{"formula": "BaBiF6", "sg": "R-3m, #166", "case": "at 4 GPa", "xc": "optB88-vdW", "average DOS within approximately ±0.2 eV of the Fermi level [states/eV per atom]": 0.384}
{"formula": "V3NbAl2N2", "sg": "P3m1", "xc": "PBEsol", "average DOS within approximately ±0.2 eV of the Fermi level [states/eV per atom]": 0.606}
{"formula": "Bi2RuNiO6", "sg": "P4/mmm, #123", "xc": "LDA", "average DOS within approximately ±0.2 eV of the Fermi level [states/eV per atom]": 0.704, "spin polarisation of the electronic states near the Fermi level [%]": -14.98, "largest atomic spin magnetic moment [Bohr magnetons]": 0.846}
{"formula": "ZrPtSi", "sg": "P6_3mc, #186", "xc": "PBEsol", "average DOS within approximately ±0.2 eV of the Fermi level [states/eV per atom]": 0.253}
{"formula": "Cu2Ag7", "sg": "P-31m, #162", "case": "at 6 GPa", "xc": "r2SCAN+D4", "average DOS within approximately ±0.2 eV of the Fermi level [states/eV per atom]": 0.221}
{"formula": "WAg2Ni2", "sg": "C2/m, #12", "case": "ε_biax = -3% in the (001) plane, all other strains zero", "xc": "PBEsol", "average DOS within approximately ±0.2 eV of the Fermi level [states/eV per atom]": 0.321, "strain energy [meV atom⁻¹]": 39.21, "⟨σ_∥⟩ (tension positive) [GPa]": -16.21}
{"formula": "ZnGeN2", "sg": "R-3m", "xc": "PBEsol", "remark": "doubtful: two programs disagree under PBEsol", "average DOS within approximately ±0.2 eV of the Fermi level [states/eV per atom]": 0.247}
{"formula": "PdAg2Se", "sg": "Cmcm", "case": "-1.5% biaxial strain in the (001) plane", "xc": "LDA", "average DOS within approximately ±0.2 eV of the Fermi level [states/eV per atom]": 0.136}
{"formula": "Ta3Cr5", "sg": "Cmmm, #65", "xc": "WC", "average DOS within approximately ±0.2 eV of the Fermi level [states/eV per atom]": 0.710}
{"formula": "IrPd2AgO6", "sg": "R3, #146", "xc": "r2SCAN+rVV10", "average DOS within approximately ±0.2 eV of the Fermi level [states/eV per atom]": 0.561}
{"formula": "SrPtTl6", "sg": "P4/mmm, #123", "xc": "r2SCAN", "average DOS within approximately ±0.2 eV of the Fermi level [states/eV per atom]": 0.341}
{"formula": "L10 VRh", "case": "at 9 GPa", "xc": "PBEsol", "average DOS within approximately ±0.2 eV of the Fermi level [states/eV per atom]": 1.031, "Fermi-surface average of v_F [10⁵ m/s]": 4.627}
{"formula": "TiAl2", "sg": "Cmmm, #65", "case": "at 6 GPa", "xc": "PBEsol", "average DOS within approximately ±0.2 eV of the Fermi level [states/eV per atom]": 0.425}
{"formula": "rutile iridium(IV) oxide", "case": "[110]–[001] shear strain: +2.25%", "xc": "r2SCAN+rVV10", "average DOS within approximately ±0.2 eV of the Fermi level [states/eV per atom]": 0.465, "strain energy [meV atom⁻¹]": 1.924, "shear stress τ [GPa]": 2.598}
{"formula": "Lu2MnIr4As3", "sg": "P-4m2, #115", "case": "keeping the La2MnIr4As3 lattice", "xc": "r2SCAN", "average DOS within approximately ±0.2 eV of the Fermi level [states/eV per atom]": 0.440, "spin polarisation of the electronic states near the Fermi level [%]": -35.28, "largest atomic spin magnetic moment [Bohr magnetons]": 3.686}
{"formula": "Pt3Ni5", "sg": "R-3m", "case": "at 2.5 GPa", "xc": "MS-B86bl", "average DOS within approximately ±0.2 eV of the Fermi level [states/eV per atom]": 0.799, "spin polarisation of the electronic states near the Fermi level [%]": -56.57, "largest atomic spin magnetic moment [Bohr magnetons]": 0.947}
{"formula": "Ti2MoNi", "sg": "P4/mmm, #123", "xc": "HSE06", "average DOS within approximately ±0.2 eV of the Fermi level [states/eV per atom]": 0.666, "Fermi-surface average of v_F [10⁵ m/s]": 4.017}
{"formula": "titanium(IV) carbide", "sg": "P-6m2, #187", "xc": "r2SCAN", "average DOS within approximately ±0.2 eV of the Fermi level [states/eV per atom]": 0.169, "Fermi-surface average of v_F [10⁵ m/s]": 2.571, "ΔE relative to the B1 phase [meV atom⁻¹]": 724.7}
{"formula": "Mn2Ir2Co2GaSi", "sg": "P-4m2", "case": "+1.5% biaxial strain in the (001) plane, other dimensions held", "xc": "HSE06", "average DOS within approximately ±0.2 eV of the Fermi level [states/eV per atom]": 0.335, "spin polarisation of the electronic states near the Fermi level [%]": -14.09, "largest atomic spin magnetic moment [Bohr magnetons]": 3.951, "strain energy [meV atom⁻¹]": 6.684, "⟨σ_∥⟩ (tension positive) [GPa]": 5.251}
{"formula": "Fe2Co7", "sg": "P-31m, #162", "xc": "r2SCAN", "average DOS within approximately ±0.2 eV of the Fermi level [states/eV per atom]": 0.615, "spin polarisation of the electronic states near the Fermi level [%]": -61.23, "largest atomic spin magnetic moment [Bohr magnetons]": 2.974}
{"formula": "CsMg2Cu2As3", "sg": "Pmmm, #47", "xc": "r2SCAN", "average DOS within approximately ±0.2 eV of the Fermi level [states/eV per atom]": 0.464}
{"formula": "Zn2Al", "sg": "Immm, #71", "xc": "PBEsol", "average DOS within approximately ±0.2 eV of the Fermi level [states/eV per atom]": 0.315, "Hill shear modulus [GPa]": 19.31, "Young's modulus (Voigt–Reuss–Hill average) [GPa]": 53.87, "Poisson's ratio (Voigt–Reuss–Hill average)": 0.395, "longitudinal sound velocity v_l (polycrystalline) [km/s]": 4.372, "transverse sound velocity v_t of the polycrystalline aggregate [km/s]": 1.821}
{"formula": "La4CoAg2", "sg": "C2/m", "case": "at 8 GPa", "xc": "r2SCAN", "remark": "doubtful: the average over energy may be far from the value at the Fermi level itself, and can even change the other way", "average DOS within approximately ±0.2 eV of the Fermi level [states/eV per atom]": 0.864}
{"formula": "ZnAu2Ga", "sg": "P6_3/mmc, #194", "xc": "LDA", "average DOS within approximately ±0.2 eV of the Fermi level [states/eV per atom]": 0.194}